First-principles data

## MoRe₄Al₅ (P4/n)
PBE results
ΔHf: -0.30 eV/atom

## Rb₂OsCl₆ (I4/mmm)
r2SCAN+rVV10 results
site magnetic moment (max.): 1.18 Bohr magnetons
volume magnetization μ0M: 0.00 T
E(lowest non-FM order) − E(FM): -20 meV per magnetic atom